Computed values

polar Pca2₁ phase of HfO₂ with 12.5 cat.% Sc and 12.5 cat.% Nb, σ = 0, Hf₂₄Sc₄Nb₄O₆₄ SQS (one configuration), homogeneous P reversal through P4_2/nmc by r2SCAN+rVV10 (remark: not checked against measurements) => polarization reversal barrier 74.3 meV per formula unit, energy of the switched state relative to the initial state, with the dopant sites unchanged -0.8 meV per formula unit, spontaneous polarization P_s (half the switched charge along c) 55.4 μC cm⁻²
polar orthorhombic (Pca21) ZrO2 with Sr on 3.12% of the cation sites and compensating vacancies on 1.56% of the O sites, (001) film at -2% biaxial strain, one quasi-random Zr31SrO63 cell, uniform polarization reversal with oxygen crossing the cation planes, through Pbcm by PBEsol (remark: not checked against measurements) => polarization reversal barrier 116.4 meV per formula unit, energy of the switched state relative to the initial state, with the dopant sites unchanged -0.1 meV per formula unit, spontaneous polarization P_s (half the switched charge along c) 63.1 μC cm⁻²
polar orthorhombic (Pca21) HfO2 with uncompensated vacancies on 1.56% of the O sites, (001) film at -2% biaxial strain, Hf32O63 cell, uniform polarization reversal through the tetragonal structure by r2SCAN (remark: not checked against measurements) => polarization reversal barrier 85.2 meV per formula unit, energy of the switched state relative to the initial state, with the dopant sites unchanged 0.0 meV per formula unit, spontaneous polarization P_s (half the switched charge along c) 59.0 μC cm⁻²
Mg-substituted polar orthorhombic ZrO₂ with Mg on 9.38% of cation sites and 4.69% of the O sites vacant to compensate it, zero stress, one Zr₂₉Mg₃O₆₁ SQS supercell, coherent switching, oxygen moving across the cation planes, Pbcm pathway by r2SCAN (remark: not checked against measurements; a more distorted form of the stress-free polar phase is lower) => polarization reversal barrier 150.4 meV per formula unit, energy of the switched state relative to the initial state, with the dopant sites unchanged 31.3 meV per formula unit, spontaneous polarization P_s (half the switched charge along c) 73.3 μC cm⁻²
polar orthorhombic (Pca21) Hf0.5Zr0.5O2 with Al on 6.25% of the cation sites, Sc on 6.25% of the cation sites and compensating vacancies on 3.12% of the O sites, stress-free, one quasi-random Hf14Zr14Al2Sc2O62 cell, uniform polarization reversal through the tetragonal structure by LDA (remark: not checked against measurements; a more distorted form of the stress-free polar phase is lower; probably an upper bound) => polarization reversal barrier 50.7 meV per formula unit
Ni-substituted polar orthorhombic HfO₂ with Ni on 9.38% of cation sites and 4.69% of the O sites vacant to compensate it, zero stress, one Hf₂₉Ni₃O₆₁ SQS supercell, coherent switching, oxygen moving across the cation planes, Pbcm pathway by LDA (remark: not checked against measurements) => polarization reversal barrier 148.6 meV per formula unit, energy of the switched state relative to the initial state, with the dopant sites unchanged 41.2 meV per formula unit
Ca-substituted polar orthorhombic Hf₀.₅Zr₀.₅O₂ with Ca on 3.12% of cation sites and 1.56% of the O sites vacant to compensate it, (001) film, +3% biaxial strain, Zr₁₆Hf₁₅CaO₆₃ SQS cell, homogeneous polarization switching with polar and spacer layers interchanged by LDA (remark: not checked against measurements) => polarization reversal barrier 11.7 meV per formula unit, energy of the switched state relative to the initial state, with the dopant sites unchanged 8.2 meV per formula unit, spontaneous polarization P_s (half the switched charge along c) 43.0 μC cm⁻²
Be-substituted polar orthorhombic ZrO₂ with Be on 3.12% of cation sites and 1.56% of the O sites vacant to compensate it, stress-free boundary conditions, one quasirandom Zr₃₁BeO₆₃ simulation cell, whole-cell polarization switching that swaps polar and spacer layers by LDA (remark: not checked against measurements) => polarization reversal barrier 19.2 meV per formula unit, energy of the switched state relative to the initial state, with the dopant sites unchanged -6.7 meV per formula unit, spontaneous polarization P_s (half the switched charge along c) 48.8 μC cm⁻²
Sc-substituted polar orthorhombic HfO₂ with Sc on 6.25% of cation sites and 1.56% of the O sites vacant to compensate it, stress-free boundary conditions, one quasirandom Hf₃₀Sc₂O₆₃ simulation cell, whole-cell polarization switching that swaps polar and spacer layers by r2SCAN+rVV10 (remark: not checked against measurements; another path to the same state is lower) => polarization reversal barrier 100.4 meV per formula unit
wurtzite Al₀.₇₅Sc₀.₂₅N with substitutional Zn (2.08% of cations) and substitutional O (2.08% of anions), zero stress, single Al₃₅Sc₁₂ZnN₄₇O SQS, lowest-energy unconstrained switching path found, 48 f.u. reversed by HSE06 on r2SCAN+rVV10 geometries (remark: not checked against measurements) => polarization reversal barrier 75.2 meV per formula unit
wz-Al₀.₇₅Sc₀.₂₅N with a cation-site La concentration of 8.33%, (0001)-oriented film at -1% biaxial strain, single Al₃₂Sc₁₂La₄N₄₈ special quasirandom structure, lowest unconstrained polarization-switching path found for 48 formula units by PBEsol (remark: not checked against measurements) => polarization reversal barrier 55.8 meV per formula unit
Hf₀.₅Zr₀.₅O₂ in the polar orthorhombic Pca2_1 structure with Y replacing 6.25% and Ti replacing 3.12% of the cations, charge-balanced by vacancies on 1.56% of the O sites, zero stress, single Zr₁₅Hf₁₄Y₂TiO₆₃ SQS, lowest-energy unconstrained switching path found, 32 f.u. reversed by r2SCAN (remark: not checked against measurements) => polarization reversal barrier 26.1 meV per formula unit
Zn and Hf co-doped wurtzite GaN (4.17% and 4.17% of cation sites, respectively), stress-free, single Ga₄₄Zn₂Hf₂N₄₈ special quasirandom structure, collective polarization reversal through the hexagonal-BN-like intermediate by r2SCAN+rVV10 (remark: not checked against measurements) => polarization reversal barrier 429.3 meV per formula unit, energy of the switched state relative to the initial state, with the dopant sites unchanged 1.2 meV per formula unit, spontaneous polarization P_s (half the switched charge along c) 131.8 μC cm⁻²
polar orthorhombic (Pca21) Hf0.5Zr0.5O2 with W on 6.25% of the cation sites and compensating vacancies on 3.12% of the cation sites, stress-free, one quasi-random Zr15Hf14W2O64 cell, uniform polarization reversal with the polar and spacer layers swapping roles by r2SCAN+rVV10 (remark: not checked against measurements; another path to the same state is lower) => polarization reversal barrier 87.8 meV per formula unit
Ca and Ta co-doped wurtzite GaN (25% and 12.5% of cation sites, respectively), zero stress, single Ga₃₀Ca₁₂Ta₆N₄₈ SQS, lowest-energy unconstrained switching path found, 48 f.u. reversed by r2SCAN (remark: not checked against measurements) => polarization reversal barrier 52.2 meV per formula unit
Ti-doped polar orthorhombic HfO₂ (Pca2₁) with Ti on 3.12% of cation sites, σ = 0, Hf₃₁TiO₆₄ SQS (one configuration), homogeneous P reversal through P4_2/nmc by r2SCAN+rVV10 (remark: not checked against measurements) => polarization reversal barrier 78.0 meV per formula unit, energy of the switched state relative to the initial state, with the dopant sites unchanged 0.0 meV per formula unit, spontaneous polarization P_s (half the switched charge along c) 54.1 μC cm⁻²
Zn and Si co-doped wurtzite AlN (8.33% and 8.33% of cation sites, respectively), (0001)-oriented film at -3% epitaxial strain, biaxial, one Al₄₀Zn₄Si₄N₄₈ special quasirandom structure, uniform switching through the hexagonal layered (h-BN-type) phase by r2SCAN (remark: not checked against measurements) => polarization reversal barrier 685.3 meV per formula unit, energy of the switched state relative to the initial state, with the dopant sites unchanged 0.9 meV per formula unit, spontaneous polarization P_s (half the switched charge along c) 150.6 μC cm⁻²
HfO₂ in the polar orthorhombic Pca2_1 structure with Zr replacing 75% of the cations, the dopants filling adjacent (001) cation planes of the polar phase in turn, zero stress, Zr₂₄Hf₈O₆₄ supercell, homogeneous switching with the polar and spacer layers exchanging roles by r2SCAN+rVV10 (remark: not checked against measurements; another path to the same state is lower) => polarization reversal barrier 102.1 meV per formula unit
Pca21-phase HfO₂ with V on 12.5% and vacancies on 3.12% of the cation sites, the vacancies compensating the dopant charge, zero stress, one Hf₂₇V₄O₆₄ SQS supercell, coherent switching, oxygen moving across the cation planes, Pbcm pathway by PBEsol (remark: not checked against measurements) => polarization reversal barrier 148.9 meV per formula unit, energy of the switched state relative to the initial state, with the dopant sites unchanged 5.5 meV per formula unit, spontaneous polarization P_s (half the switched charge along c) 80.4 μC cm⁻²
Sc-substituted polar orthorhombic ZrO₂ with Sc on 6.25% of cation sites and 1.56% of the O sites vacant to compensate it, (111)-oriented film at +1% epitaxial strain, biaxial, one Zr₃₀Sc₂O₆₃ special quasirandom structure, uniform switching through the Pbcm phase, oxygen ions passing through the cation planes by HSE06 on r2SCAN+rVV10 geometries (remark: not checked against measurements) => polarization reversal barrier 168.4 meV per formula unit
polar orthorhombic (Pca21) ZrO2 with Y on 6.25% of the cation sites and compensating vacancies on 1.56% of the O sites, (111) film at +2% biaxial strain, one quasi-random Zr30Y2O63 cell, uniform polarization reversal through the tetragonal structure by PBEsol (remark: not checked against measurements; the tetragonal structure is distorted) => polarization reversal barrier 21.1 meV per formula unit, energy of the switched state relative to the initial state, with the dopant sites unchanged 10.5 meV per formula unit, spontaneous polarization P_s (half the switched charge along c) 42.9 μC cm⁻²
Al- and F-doped o-Hf₀.₅Zr₀.₅O₂ (Pca2₁), Al on 12.5% of cation sites and F on 6.25% of anion sites, σ = 0, Hf₁₄Zr₁₄Al₄O₆₀F₄ SQS (one configuration), homogeneous P reversal through P4_2/nmc by PBEsol (remark: not checked against measurements; a more distorted form of the stress-free polar phase is lower; the tetragonal structure is distorted) => polarization reversal barrier 48.8 meV per formula unit, energy of the switched state relative to the initial state, with the dopant sites unchanged 31.5 meV per formula unit, spontaneous polarization P_s (half the switched charge along c) 37.7 μC cm⁻²
Pca2₁ HfO₂, (011)-oriented film at +2% biaxial strain, lowest unconstrained polarization-switching path found for 32 formula units by r2SCAN+rVV10 (remark: not checked against measurements) => polarization reversal barrier 27.0 meV per formula unit
Gd-substituted polar orthorhombic Hf₀.₅Zr₀.₅O₂ with Gd on 6.25% of cation sites and 1.56% of the O sites vacant to compensate it, (001) film, -1% biaxial strain, Hf₁₅Zr₁₅Gd₂O₆₃ SQS cell, homogeneous polarization switching with polar and spacer layers interchanged by r2SCAN+rVV10 (remark: not checked against measurements) => polarization reversal barrier 52.4 meV per formula unit, energy of the switched state relative to the initial state, with the dopant sites unchanged 23.0 meV per formula unit, spontaneous polarization P_s (half the switched charge along c) 51.6 μC cm⁻²
Er-substituted polar orthorhombic Hf₀.₅Zr₀.₅O₂ with Er on 6.25% of cation sites and 1.56% of the O sites vacant to compensate it, zero stress, single Hf₁₅Zr₁₅Er₂O₆₃ SQS, lowest-energy unconstrained switching path found, 32 f.u. reversed by r2SCAN (remark: not checked against measurements) => polarization reversal barrier 41.2 meV per formula unit
wz-AlN with a cation-site Sc concentration of 16.7%, (0001)-oriented film at -2% epitaxial strain, biaxial, one Al₄₀Sc₈N₄₈ special quasirandom structure, uniform switching through the hexagonal layered (h-BN-type) phase by LDA (remark: not checked against measurements) => polarization reversal barrier 455.5 meV per formula unit, energy of the switched state relative to the initial state, with the dopant sites unchanged 1.2 meV per formula unit
Pca2₁ ZrO₂ with 6.25% Sr on cation sites and compensating vacancies on 3.12% of O sites, dopants filling adjacent cation planes perpendicular to the b axis in turn, mechanically free, Zr₃₀Sr₂O₆₂ cell, lowest of the unconstrained pathways found for reversing the polarization of 32 formula units by PBEsol (remark: not checked against measurements) => polarization reversal barrier 47.9 meV per formula unit
Ce-doped polar orthorhombic Hf₀.₅Zr₀.₅O₂ (Pca2₁) with Ce on 6.25% of cation sites, (001) film, 0% biaxial strain, Hf₁₅Zr₁₅Ce₂O₆₄ SQS cell, homogeneous polarization switching with polar and spacer layers interchanged by r2SCAN (remark: not checked against measurements) => polarization reversal barrier 52.5 meV per formula unit, energy of the switched state relative to the initial state, with the dopant sites unchanged -0.3 meV per formula unit, spontaneous polarization P_s (half the switched charge along c) 49.2 μC cm⁻²
Yb-substituted polar orthorhombic HfO₂ with Yb on 12.5% of cation sites and 3.12% of the O sites vacant to compensate it, σ = 0, Hf₂₈Yb₄O₆₂ SQS (one configuration), homogeneous P reversal through P4_2/nmc by r2SCAN (remark: not checked against measurements) => polarization reversal barrier 41.2 meV per formula unit, energy of the switched state relative to the initial state, with the dopant sites unchanged 32.5 meV per formula unit, spontaneous polarization P_s (half the switched charge along c) 38.2 μC cm⁻²
polar Pca2₁ phase of ZrO₂ with 12.5 cat.% Sc and 12.5 cat.% Nb, zero stress, single Zr₂₄Sc₄Nb₄O₆₄ SQS, lowest-energy unconstrained switching path found, 32 f.u. reversed by PBEsol (remark: not checked against measurements) => polarization reversal barrier 35.2 meV per formula unit
wurtzite GaN with Y on 8.33% of the cation sites, (0001) film at -2% biaxial strain, one quasi-random Ga44Y4N48 cell, lowest unconstrained path found for polarization reversal in 48 formula units by r2SCAN+rVV10 (remark: not checked against measurements) => polarization reversal barrier 107.7 meV per formula unit
polar Pca2₁ phase of Hf₀.₅Zr₀.₅O₂ with 6.25 cat.% La and 6.25 cat.% Ta, zero stress, single Hf₁₄Zr₁₄La₂Ta₂O₆₄ SQS, lowest-energy unconstrained switching path found, 32 f.u. reversed by PBEsol (remark: not checked against measurements) => polarization reversal barrier 32.7 meV per formula unit